crystal, system, functional, on-site spring constant k_min of manganese in the most compliant direction [eV/Å²], intermediate principal on-site spring constant k_mid of manganese [eV/Å²], on-site force constant of Mn along the stiffest direction [eV/Å²]
3C-SiC, "substitutional Mn on the C site, charge +2, 3 unpaired electrons, Mn relaxed off the site, like an interstitial beside a vacancy", DFT (r2SCAN), 14.2, 24.9, 24.9